DFT results

pristine MgO(100), one impact of a neutral 25 eV H atom, incident along the normal, aimed at a point 0.1 Å from the highest Mg atom, on a line that passes 0.10 Å from Mg at the top and 0.09 Å from O 2.1 Å below the top, slab at 0 K by r²SCAN molecular dynamics (remark: the pseudopotentials make the closest collision's repulsion too high; one trajectory, not a mean) => maximum depth d_max of H below the topmost host atom (negative above it) -0.61 Å, distance of closest approach between the projectile and any Mg atom 0.68 Å, distance of closest approach between the projectile and any O atom 2.02 Å, max. recoil energy (target Mg atoms) 3.41 eV, max. recoil energy (target O atoms) 1.04 eV
rearranged form of bare β-Si3N4(0001), one impact of a neutral 5 eV H atom, incident along the normal, on a line that passes 1.78 Å from N 0.8 Å below the top and 0.46 Å from Si 1.9 Å below the top, slab at 0 K by PBEsol molecular dynamics (remark: not checked against measurements; one trajectory, not a mean) => maximum depth d_max of H below the topmost host atom (negative above it) 0.95 Å, greatest recoil energy of any of the slab's atoms 0.23 eV